DFT results

1. C4H11NBr2 in No. 62: a fit to the RPA's screening (on r²SCAN's bands) inverse range of the screening 1.24 Å⁻¹
2. BeAl4S7 in No. 9: a fit to the RPA's screening (on r²SCAN's bands) inverse range of the screening 1.25 Å⁻¹
3. MgBe3Se4 in No. 121: a fit to the RPA's screening (on r²SCAN's bands) inverse range of the screening 1.23 Å⁻¹
4. LiSrCuSiS4 in No. 7: a fit to the RPA's screening (on r²SCAN's bands) inverse range of the screening 1.25 Å⁻¹
5. MgBe2O3 in No. 36: a fit to the RPA's screening (on r²SCAN's bands) inverse range of the screening 1.48 Å⁻¹
6. Zn4Zr3TiN8 in P3m1: a fit to the RPA's screening (on r²SCAN's bands) inverse range of the screening 1.43 Å⁻¹
7. RbY2BiAl2Ti2O12 in Cm: a fit to the RPA's screening (on r²SCAN's bands) inverse range of the screening 1.44 Å⁻¹
8. tetragonal zircon BiVO4 in No. 141: a fit to the RPA's screening (on r²SCAN's bands) inverse range of the screening 1.31 Å⁻¹
9. Tl2AgAl3Si3O12 in No. 9: a fit to the RPA's screening (on r²SCAN's bands) inverse range of the screening 1.23 Å⁻¹
10. ZnBe2Se3 in No. 119: a fit to the RPA's screening (on r²SCAN's bands) inverse range of the screening 1.26 Å⁻¹
11. BeSiAsP in No. 25: a fit to the RPA's screening (on r²SCAN's bands) inverse range of the screening 1.26 Å⁻¹
12. CuAl2Si2As5 in No. 1: a fit to the RPA's screening (on r²SCAN's bands) inverse range of the screening 1.20 Å⁻¹